We ran BLYP on orthorhombic FeMnNiPt in No. 47 (pressurized to 4.5 GPa) and found that its density of states within about 0.4 eV of the Fermi level is 0.867 states/eV per atom and its largest spin moment on one atom is 3.143 μB. We ran DFT (PBEsol) on PbSnO3 in Fd-3m and found that its density of states within about 0.4 eV of the Fermi level is 0.668 states/eV per atom. When orthorhombic Al2GaGeRhSc3Sn in No. 46 is calculated with HSE06 hybrid DFT, the density of states within about 0.4 eV of the Fermi level is 0.261 states/eV per atom. We ran HSE06 hybrid DFT on In5AlN4Sb2 in P3m1 and found that its density of states within about 0.4 eV of the Fermi level is 0.173 states/eV per atom. When hexagonal S4Sb3 in No. 176 is calculated with SG4, the density of states within about 0.4 eV of the Fermi level is 0.382 states/eV per atom. We ran DFT (PBEsol) on Pb3Ag2Zn2P4 in P-3m1 and found that its density of states within about 0.4 eV of the Fermi level is 0.178 states/eV per atom. When tetragonal AgAu2Ba4CuO8 in No. 139 (pressurized to 2.5 GPa) is calculated with HSE06 hybrid DFT (remark: doubtful: the average over energy may be far from the value at the Fermi level itself, and can even change the other way), the density of states within about 0.4 eV of the Fermi level is 0.294 states/eV per atom. When tetragonal Ag8BiCa2Sb in No. 115 is calculated with SG4, the density of states within about 0.4 eV of the Fermi level is 0.341 states/eV per atom. When cubic AuSbSn in No. 216 is calculated with DFT (PBEsol) (remark: doubtful), the density of states within about 0.4 eV of the Fermi level is 0.335 states/eV per atom. When trigonal CoNi9Pt2 in No. 164 (+1% (0001) biaxial strain) is calculated with DFT (PBEsol), the density of states within about 0.4 eV of the Fermi level is 1.450 states/eV per atom, the spin polarisation near the Fermi level is -59.27 %, the largest spin moment on one atom is 1.893 μB, the energy relative to the unstrained cell is 3.264 meV/atom and the mean in-plane stress, positive in tension is 4.502 GPa. We ran HISS+SOC on tetragonal GeSSe in No. 127 and found that its density of states within about 0.4 eV of the Fermi level is 0.026 states/eV per atom. We ran mBEEF on tetragonal CoGa2MgSr in No. 123 (spin-restricted) (remark: doubtful: the average over energy may be far from the value at the Fermi level itself, and can even change the other way) and found that its density of states within about 0.4 eV of the Fermi level is 0.584 states/eV per atom. When orthorhombic ordered CrTa0.5Nb0.5C2 in No. 74 (ordered Imma structure with 46% unlike-atom pairs) is calculated with r2SCAN meta-GGA, the density of states within about 0.4 eV of the Fermi level is 0.364 states/eV per atom, the spin polarisation near the Fermi level is 25.93 %, the largest spin moment on one atom is 2.295 μB and the energy relative to the P2/m order is 17.05 meV/atom. We ran DFT (PBEsol) on monoclinic As5Ce in No. 11 (keeping the CeP5 lattice) and found that its density of states within about 0.4 eV of the Fermi level is 1.009 states/eV per atom. We ran DFT-LDA on tetragonal ordered Cs0.5Rb0.5CdSb0.5As0.5 in No. 99 and found that its density of states within about 0.4 eV of the Fermi level is 0.104 states/eV per atom. When tetragonal Ge4Ir8Li3Zn in No. 139 is calculated with DFT (PBEsol), the density of states within about 0.4 eV of the Fermi level is 0.238 states/eV per atom, the shear modulus (Hill average) is 90.77 GPa, the Young's modulus (Hill average) is 237.4 GPa, the elastic constant C11 is 359.1 GPa, the elastic constant C12 is 158.2 GPa and the elastic constant C13 is 121.9 GPa.